Simulation summary

compound  space group  case  theory  remark  substitution energy [eV]
NbTiO4  Pmma  Zr(Ti) defect, sublattice concentration 1/4  DFT-r2SCAN  -  -0.48
A15 AuTi3  -  Li(Au) defect, sublattice concentration 1/8  PET-OMat-S (machine-learned potential)  -  2.75
Pt3TiSSe7  Pm  Te(Se) defect (site 2 of 7), sublattice concentration 1/14  DFT-r2SCAN  doubtful: it includes the strain energy of another functional's geometry  0.28
hcp platinum  P63/mmc  Pd(Pt) defect, sublattice concentration 1/36  DFT-r2SCAN  -  -0.07
SnSi2Ge3  Pmn21  B(Si) defect (site 1 of 2), sublattice concentration 1/8  DFT-r2SCAN  doubtful  0.91
SnGeSe4  P2/m  P(Se) defect (next to 2 Ge and 1 Sn), sublattice concentration 1/16  DFT-r2SCAN  doubtful: it includes the strain energy of another functional's geometry  1.89
Ge3N4  P31c  O substituting for N (site 3 of 4), 1 in 16  PBE+D3  doubtful: it includes the strain energy of another functional's geometry  -0.78
demicheleite-(I) (BiSI)  Pnma  Cl substituting for S, 1 in 8  PBE+D3  doubtful: it includes the strain energy of another functional's geometry  0.27